We ran HSE06 (partly with r2SCAN force constants) + T-matrix on a substitutional W impurity at the In site (W_In) in wurtzite indium(III) nitride (space group P6₃mc) (net charge +3 e) (remark: not checked against measurements; the defect's scattering is probably a little low; a charged defect's resonance can depend on the cell's size; from a small supercell, whose images affect the defect strongly) and found that its lowest resonant phonon-scattering frequency (sharp or broad, from the scattering phase shifts) is 4.9 THz.

We ran PBEsol (partly with r2SCAN force constants) + T-matrix on a substitutional As impurity at the N site (As_N) in α-gallium(III) nitride (q = +1, 1 unpaired spin) (remark: not checked against measurements; the defect's scattering is probably a little low; a charged defect's resonance can depend on the cell's size; leaves out scattering by the defect's spin or reorientation; rough, as its electronic state depends on the k-points; sensitive to a small gap between the defect's levels) and found that its lowest resonant phonon-scattering frequency (sharp or broad, from the scattering phase shifts) is 3.0 THz.